First-principles data

[MACE-MPA-0 (machine-learned potential)] trigonal ordered Ga0.5Al0.5P0.5Sb0.5 (P3m1, trigonal) (remark: without LO-TO splitting): highest optical phonon frequency at Γ = 407 cm⁻¹
[PET-OMAD-S (machine-learned potential)] SnHfSi2O8 (Imm2): volume per atom = 10.1 Å³ per atom
[HSE06] tetragonal Ba2HfMnO6 (P4/mmm, tetragonal) (remark: not the ground state): largest atomic spin magnetic moment = 2.708 μ_B
[MACE-MPA-0+D3(BJ) (machine-learned potential)] cubic Ba2LaSbO6 (Fm-3m, cubic): polycrystalline shear modulus in the Voigt-Reuss-Hill approximation = 55.01 GPa, Hill-averaged Young's modulus = 143.5 GPa, elastic stiffness constant C11 = 240.1 GPa, elastic stiffness constant C12 = 63.06 GPa, elastic stiffness constant C44 = 39.61 GPa, Poisson's ratio (Voigt–Reuss–Hill average) = 0.304